formula  case  theory  remark  result
the aqueous equilibrium [Ru(H2O)6]³⁺ + C3H3N2⁻ ⇌ [Ru(C3H4N2)(OH)(H2O)4]²⁺ + H2O  ligand, in any protonation state: imidazole  LC-ωPBE-D3(BJ)/SMD//B3LYP-D4 with no outer waters  the same calculation in ωB97M-V/SMD missed its lab check; the method's mean absolute error on like measurements is 8.8 log units  log10 of the binding constant at 25 °C 37.4
Ge(100)-(2×1), with one Cl on each dimer atom  etch step Cl2(g) → Cl (held as an anion, near the surface but with no covalent bond to it) + Cl (on the site's own Ge and its neighbour Ge), with the surface's Ge-Ge parted (the first reaction of Cl2 near the Ge-Ge back bond of (*Ge)2(*GeCl)GeCl), 1.28 nm² cell  rev-vdW-DF2//r2SCAN+rVV10  r2SCAN+rVV10 missed its lab check on barriers; another bond may react more easily; the saddle covers only part of the step  activation barrier (from the adsorbed state) 0.31 eV; transition-state energy (relative to the separated reactants) 0.14 eV; reverse barrier 0.33 eV; overall barrier (largest rise from any state to a later one) 0.31 eV
amorphous InGaZnO4 (cooled at 3 K/ps)  O atom (bonded to 1 Ga and 3 Zn; 2.68 Å from the defect) at interstitial H (charge -1; as H on metal; nearest metals Zn at 1.6 Å, Ga at 2.0 Å, Zn at 2.2 Å, Zn at 2.8 Å and Ga at 2.9 Å)  LAK on r2SCAN geometries  such values missed their lab check; a learned potential made the glass; usually not the lowest form at this charge  quadrupole coupling C_Q of ¹⁷O 1.95 MHz
gaseous FeO(OH)2⁻  anion of: dihydroxooxoiron  ωB97M-V//ωB97X-D3(BJ)  -  ground-state spin multiplicity 6
monoclinic gallia  defect pair of a Fe-for-Ga substitution and an interstitial H atom, charge +1, at a 6-fold site of Ga, Cs symmetry, local vibrational mode: the 3rd highest of 3, a bend or wag of H across its bond to O  r2SCAN meta-GGA  -  isotope shift of the harmonic wavenumber (D in place of the defect's H) -368.7 cm-1; harmonic H/D wavenumber ratio (D in place of the defect's H) 1.383; isotope shift of the harmonic wavenumber (¹⁸O in place of ¹⁶O at an O 1.06 Å from the defect's H) -1.8 cm-1
formation of CH3COOH and Si(OH)(SiH3)(OSiH3)2 from CH3C(O)OOH and SiH(SiH3)(OSiH3)2 in aqueous solution  purely implicit solvation in pure water, undissociated molecules at 1 M  r2SCAN-D4/SMD//B3LYP-D4  checked against only a few measurements  Gibbs energy of reaction at 25 °C -440.7 kJ/mol
silicon (001)-2x1 passivated with hydrogen except at the sites involved  reaction SnCl2(g) → SnCl2* (addition to dangling bonds; the Sn atom bridges the two sites) at the two atoms of one dimer (bare Ge and bare Ge), 2.36 nm² surface cell  r2SCAN+rVV10  not checked against measurements; one of the step's bonds has already formed  adsorption energy before reaction (negative if bound) -1.30 eV
gaseous In(MeCp)Me2  name: dimethyl(methylcyclopentadienyl)indium  ωB97M-V//ωB97X-D3(BJ)  not checked against measurements  vertical ionization energy 7.72 eV; adiabatic ionization energy 7.12 eV; adiabatic electron affinity (the anion is rearranged) 0.52 eV; anion vertical detachment energy (the anion is rearranged) 1.48 eV